Calculated properties

Calculations on a Ta atom (in F4Ta; bonded to 4 F, and to 2 Si of the surface) of reacted TaF5 (split into F4Ta (on Si and Ti) and F (on Ti)) on bare TiSi2 (001) substrate (C54 phase) (θ = 0.64 nm⁻²) with r2SCAN on r2SCAN+rVV10 geometries (remark: the thin slab distorts; the surface is metastable, as it has a lower form; other products may be lower) yield a ground-state partial charge on Ta from Bader analysis of 2.14 e, a Ta Bader charge (core-hole state, incl. hole charge) of 1.65 e and a screening electrons gained by the adsorbate with the core hole (Bader count, which overstates charge transfer) of 1.32.
With r²SCAN, we obtain for a Ga atom (with a share of the trapped electrons; neighbours O at 1.88 and 1.89 Å; nearest metal Ga at 2.59 Å; 4.17 Å from the defect) at interstitial H (charge -1; as a hydroxyl; nearest metals Ga at 2.2 Å, Ga at 2.2 Å, Zn at 2.4 Å, Ga at 2.9 Å and Ga at 3.1 Å) in amorphous GaZnO_x (Ga/Zn = 2/1) (remark: such values missed their lab check; a learned potential made the glass; metals trap two of the electrons) a ⁷¹Ga QCC (C_Q) of 50.9 MHz and an asymmetry η_Q of the quadrupole coupling tensor of 0.56.
With r²SCAN, we obtain for Si-site Rh at a full 60° dislocation in Si in Fd-3m, no. 227 (Burgers vector 1/2⟨110⟩, line along ⟨110⟩, glide plane (111), core structure: glide set, with a 5/7 ring and its core atoms paired along the line, one defect per 15.4 Å of line) (remark: this method missed its lab check; the clean dislocation would itself be charged) a segregation energy from the bulk (charge state +1) to the dislocation core (charge state -1), Fermi level at mid-gap, sign chosen so that positive means attraction of 1.13 eV.
With DD-PBE0 on HSE06 geometries, we obtain for the La-Zr pair (LaHf–ZrHf) in polar orthorhombic HfO2 in Pca21, no. 29 (charge 0, spin 1/2, about C1 symmetry, nucleus: Zr with 7 O at 1.98 to 2.31 Å, part of the defect, 3.69 Å from the atom with the most spin) (remark: a lower, rearranged state exists; the electron may be partly the host's own) an e²qQ/h (⁹¹Zr) of 30.1 MHz and a site spin magnetisation (Voronoi-cell integration) of 0.000 electrons.
With ωB97M-V/C-PCM//B3LYP-D4, we obtain for the aqueous oxidation of the Si-H bond of Si-H on the dimer of a nine-atom cage cut from Si(100) and capped with H (a cluster model of silicon) by H2O2 with NH3 (multi-step oxidation pathway, 3 extra explicit waters, 1 mol L⁻¹ pre-associated etchant) (remark: this method missed its lab check) a G(reactant complex) − G(separated reactants) at 25 °C of 31.9 kJ/mol, a ΔG_TS1 relative to the sum of the isolated reactants (Si–O bond making, T = 25 °C) of 70.5 kJ/mol, a free energy of the adduct intermediate relative to the isolated reactants at 25 °C of 60.5 kJ/mol and a G(product complex) − G(separated reactants) at 25 °C of -375.0 kJ/mol.
Calculations on the reaction Cd* + F* + HCOOH(g) → Cd(HCOO)* + HF(g) at a top Cd atom (originally bonded to 7 F) on CdF2 (111) (surface area of 1.50 nm² per cell) with r2SCAN+rVV10 (remark: not checked against measurements; a state may be metastable) yield a reaction energy of ligand uptake of -0.27 eV.
With DD-PBE0 on r2SCAN geometries, we obtain for an excess La atom in non-crystalline La2Si2O7 (q = +3, midgap Fermi level, mean over the most stable site in each supercell) (remark: not checked against measurements; a learned potential made the glass) an insertion energy relative to an isolated La atom of -9.14 eV.
With r2SCAN ΔSCF on r2SCAN+rVV10 geometries, we obtain for a Se atom (in HSe; bonded to H, and to 2 Zr of the surface) of reacted H2Se (split into HSe (on Zr) and H (on O)) on clean (-111) face of ZrO2 in the monoclinic phase (θ = 0.75 nm⁻²) (remark: not checked against measurements; other products may be lower) a shift in Se 3d5/2 core ionisation energy relative to selenium attached to 2 H in H2Se gas of -3.22 eV, a Se 3d5/2 BE shift, initial-state part (reference: Se bonded to 2 H in gas-phase H2Se) of -0.85 eV and a Se 3d5/2 core-level shift minus its initial-state part, relative to Se bonded to 2 H in gas-phase H2Se of -2.37 eV.
Calculations on a Si atom (in C4H12NSi; bonded to N and 2 C, and to O of the surface) of reacted SiMe2(NMe2)2 (split into C4H12NSi (on Ga and O) and C2H6N (on Ga)) on bare (010)-oriented β-Ga2O3 surface (θ = 0.73 nm⁻²) with r2SCAN ΔSCF on r2SCAN+rVV10 geometries (remark: not checked against measurements; the surface is metastable, as it has a lower form; other products may be lower) yield a Si 2p3/2 XPS peak shift in binding energy, referenced to the Si site bonded to 2 N and 2 C in SiMe2(NMe2)2 gas of 1.75 eV, an initial-state part of the Si 2p3/2 shift (relative to Si bonded to 2 N and 2 C in gaseous SiMe2(NMe2)2) of 2.77 eV and a final-state (screening) part of the Si 2p3/2 shift (relative to Si bonded to 2 N and 2 C in gaseous SiMe2(NMe2)2) of -1.02 eV.
With HISS, we obtain for interstitial H near the SiO2/Ge(001) interface (0.4 Å into the amorphous SiO2 from interface 2, bonded to 1 O at charge +1, bonded to 1 O at charge -1, Fermi level at the VBM of Ge, against H2 molecules) (remark: one site in one model; includes a wider rearrangement of the stack; its rebonding leaves an atom further out short of a bond; the H stays a proton, with its electrons on the stack's own atoms; its depth differs with its charge; not checked against measurements) an E_f (q = -1) of 1.34 eV.
With TASK, we obtain for an As dangling bond backed by one each of As, Ga and In, with a SH group added, near the interface of Al2O3 on As-terminated In0.5Ga0.5As(001) (interface 2: In0.5Ga0.5As(001)/Al2O3, lower In0.5Ga0.5As face, As termination, 1.3 Å into In0.5Ga0.5As) (remark: one site in one model; a lower structure may be missing; the passivant also bonds to other atoms; the passivant doesn't stay bonded at the defect; the defect moves or rebonds away from this site; a nearby site is lower; a lower state of another sort isn't counted; its depth differs with its charge; the same calculation in HSE06 missed its lab check) a Fermi level position above the In0.5Ga0.5As VBM where the stable charge state changes between 0 and -2 of 0.51 eV.
With PBE0-D3(BJ)/SMD//B3LYP-D4, we obtain for Si–O bond cleavage in Si(OSiH3)2(OH)-OSiH3 (a cluster model of SiO2) by H3PO4 together with H3O⁺ in aqueous solution (microsolvated by 3 additional H2O, c(preassociated etchant) = 1 mol/L, associative path) (remark: this method missed its lab check; in ωB97M-V/SMD it lies below a neighboring minimum, so is no barrier from that side) a ΔG‡ for Si-O bond cleavage via TS3 measured from the separated reactants at 25 °C of 72.5 kJ/mol.
With r2SCAN+rVV10, we obtain for an N atom (in a molecule with no bond to the surface; bonded to H and 2 Si) of intact adsorbed SiMe3(NHSiMe3) on a-Si3N4 with 4.3 NH2 sites and 4.3 NH sites per nm² of surface (θ = 0.86 nm⁻²) (remark: one small patch, and a learned potential made the glass; the surface is metastable, as it has a lower form) a N–H bond length of 1.02 Å, a minimum N–Si bond length of 1.73 Å, a longest N–Si bond of 1.74 Å and a height above the topmost non-hydrogen atom of the adsorbate-free surface of 1.0 Å.
With r²SCAN, we obtain for an O atom (bonded to 4 Zn; 3.00 Å from the defect) at an O vacancy holding one H (charge -1; as H on metal; the missing O was bonded to 1 Ga and 2 Zn; nearest metals Ga at 1.6 Å, Zn at 1.7 Å, Zn at 2.3 Å, Zn at 3.1 Å and Zn at 3.2 Å) in amorphous multicomponent oxide with In, Ga and Zn cations in a mole ratio of 1:1:4 (remark: not checked against measurements; a learned potential made the glass; metals trap two of the electrons, and in HSE06 such forms are almost never as stable as charge +1; without the cell's charged background, about 0.2 eV higher per unit of positive charge; with the core hole its sign may differ) an O 1s BE shift (initial state only) vs. mean O BE of the defect-free film of -0.28 eV and an O 1s BE shift (initial state only, same atom, defective minus pristine) of 0.10 eV.
With PBEsol on r2SCAN+rVV10 geometries, we obtain for perovskite BaTiO3:Y,Al (1 Y_Ba + 1 Al_Ti per 8 f.u.) (Cm (No. 8), single SQS cell at zero stress, a ≤ b ≤ c in the pseudocubic setting) (remark: not checked against measurements) an avg. O Born effective charge (BEC, aa component) of -3.05 e, an average O Born charge Z* parallel to b of -3.05 e and an average Born effective charge of O along the c axis of -2.86 e.
With DD-PBE0, we obtain for V_OH defect (one H inside an O vacancy) in a-In-Hf-Zn-O with In:Hf:Zn = 3:1:2 (remark: a learned potential made the glass; not checked against measurements; leaves out levels buried in the valence band; some of its traps are shallow in r2SCAN, and may ionise in a larger cell) a site-to-site standard deviation of the filled Kohn-Sham defect level, q = -1 of 0.43 eV.
With RPBE on r2SCAN geometries, we obtain for Li diffusion via vacancies in Mo2C in Pbcn, no. 60 (substituting for Mo, with an Mo vacancy partner, cell setting a < c < b) (remark: not checked against measurements) a solute–vacancy binding energy (positive = attractive) of 0.32 eV.
With HSE06, we obtain for Pd at the In position (PdIn) in bixbyite In2O3 (charge 0, spin 1/2, on the In site with 6 O at a mean 2.18 Å, about Ci symmetry, nucleus: In with 6 O at 2.13 to 2.23 Å, 3.32 Å from the atom with the most spin, mean of 2 alike) (remark: rough, as it's sensitive to the k-mesh; the isotropic part lacks core polarization) a smallest-magnitude principal component of the indium-115 hyperfine interaction of -9.70 MHz, a principal ¹¹⁵In hyperfine coupling constant of intermediate magnitude of -10.3 MHz and a principal ¹¹⁵In hyperfine coupling constant of largest magnitude of -10.4 MHz.
Calculations on a silicon dangling bond with two O back-bonds and one Si back-bond near the SiO2/Si(001) interface (model no. 2) (0.9 Å into the amorphous SiO2 from interface 1, total charge 0, reaction: Si-F → bare Si + F in a nearby bond) with RPBE (remark: one path at one site in one model; a route with other bond changes is lower; the end is hardly a minimum; the climb out of an intermediate well exceeds this barrier; more than one step, with one saddle converged; not checked against measurements) yield a backward barrier of 0.05 eV.
Calculations on a C atom (bonded to H, 2 C and Hf; one of 5 alike) of intact adsorbed HfCp(NMe2)3 on uncovered (111) face of palladium (θ = 0.95 nm⁻²) with r2SCAN on r2SCAN+rVV10 geometries yield a ground-state partial charge on C from Bader analysis of -0.15 e and a CLS_max − CLS_min for C 1s over like atoms (initial state) of 0.11 eV.
Calculations on the band of the O-H stretch of hydrogen-bonded OH bonded to Si (2 modes per cell) at the reacting site before the step Hf-O-H* + TiCl4 → Hf-O-TiCl3* + HCl (earlier: HfCl4 binds at O-H and loses Cl as HCl, then H2O replaces the grafted group's Cl with OH, releasing HCl (three times)) on (101)-oriented alpha-cristobalite SiO2 with 4.9 Q3 Si-OH surface sites per nm² (in-plane cell area of 1.6 nm²) with PBEsol (remark: not checked against measurements; rough, from few k-points) yield a per-cell infrared absorption intensity summed over x and y in the surface plane of 3500 km/mol.
Calculations on gaseous Ta(NEt2)2 (name: bis(diethylamido)tantalum) with G0W0@ωB97X-D3(BJ)//ωB97X-D3(BJ) (remark: not checked against measurements) yield an ionisation energy of occupied level 13, counted from the highest, degenerate levels grouped of 14.3 eV, an ionisation energy of occupied level 14, counted from the highest, degenerate levels grouped of 14.5 eV, an ionisation energy of occupied level 15, counted from the highest, degenerate levels grouped of 15.6 eV, an ionisation energy of occupied level 16, counted from the highest, degenerate levels grouped of 16.0 eV, an ionisation energy of occupied level 17, counted from the highest, degenerate levels grouped of 16.4 eV and an ionisation energy of occupied level 18, counted from the highest, degenerate levels grouped of 18.8 eV.
With LAK on r2SCAN geometries, we obtain for a Zn atom (bonded to 4 O; to 3 O without the defect; 2.72 Å from the defect) at an O vacancy holding two H (charge +2; as one H on metal and a hydroxyl; the missing O was bonded to 2 Ga and 1 Zn; nearest metals Ga at 1.7 Å, Zn at 2.1 Å, Ga at 2.9 Å, Ga at 3.1 Å and Zn at 3.3 Å) in amorphous In-Ga-Zn oxide (In:Ga:Zn = 1:2:1) (remark: such values missed their lab check; a learned potential made the glass; includes a lasting rearrangement of the glass) a ⁶⁷Zn quadrupole coupling C_Q (eQV_zz/h) of 36.6 MHz.
Calculations on P42/nmc-phase ZrO2 whose cation sites are 3.12% Al and whose anion sites are 1.56% H (zero external stress, random alloy modelled by one Zr31AlO63H SQS) with HSE06 (remark: not checked against measurements) yield a calculated E_gap (counting any defect levels) of 5.7 eV.